formula  symmetry  system  measured  theory  remark  result
ordered Pb₂SnS₂Te₀.₅Se₀.₅  Amm2  (001)-plane biaxial strain: +1%  -  DFT (PBE)  -  unit-cell parameter a 6.098 Å; lattice constant b 6.103 Å; c-axis lattice parameter 19.23 Å; ρ_calc 6.500 g/cm^3; mean NN distance 2.820 Å; shortest Se–X distance (X in the first shell) 3.002 Å
AlS  -  sheet, on the lattice of AlSe  -  HSE06@PBE  -  IP 5.78 eV
HfPtS4  P2/m  +3% biaxial strain in the (100) plane, other dimensions held  -  r2SCAN+D3(BJ)  -  E(ε) − E(0) 18.83 meV/atom; average in-plane normal stress (+ tensile, − compressive) 4.630 GPa
AlTaO4  C2/c  at 3 GPa  -  DFT (LDA)  doubtful: it includes the strain energy of another functional's geometry  enthalpy difference with respect to the P4̄m2 structure -154.1 meV/atom
vanadous chloride  C2/m  -  -  DFT (LDA)  -  maximum local spin moment 2.326 μ_B
sederholmite (nickel monoselenide)  -  -  NiSe (phase not stated): formation enthalpy -74.9 kJ/mol, or -0.388 eV/atom (298 K)  r2SCAN+rVV10  -  enthalpy of formation -0.29 eV per atom
Hf₃SiO₈  I4̄2m  -  -  DFT (PBE)  -  direction-averaged hole mass mh (harmonic mean) 2.039 m0
K₂CaC₂O₆  R3̄m  (0001)-plane biaxial strain: -1%  -  DFT (LDA)  -  calculated bandgap energy 4.27 eV